Simulation summary

When Hf₂ON₂ in Cmc2₁, No. 36 is calculated with HSE, the formation energy is -2.10 eV per atom. We ran r²SCAN on Zr3TaN4 in Pm-3m and found that its formation energy is -1.68 eV per atom. When Zr₂SiSe₆ in P2₁/m, No. 11 is calculated with r2SCAN+rVV10, the formation energy is -1.13 eV per atom. When Cs₂KLi₂I₅ in C2/m, No. 12 is calculated with r²SCAN, the formation energy is -1.61 eV per atom.